Compound, Space group, System, Method, Remark, Isotropic ¹³⁹La hyperfine coupling a [MHz], Axial ¹³⁹La hyperfine coupling b (A∥ = a + 2b) [MHz]
hexagonal La2O3, P-3m1, "F-Zr pair (F_O–Zr_La), charge -1, spin 1/2, on the O site with 6 La at a mean 2.73 Å, about C1 symmetry, nucleus: La with 6 O at 2.35 to 2.93 Å and 1 F at 2.77 Å, with the most spin", r²SCAN on HSE06 geometries, the cell is far too small for this state; the isotropic part lacks core polarization, 40.4, 7.72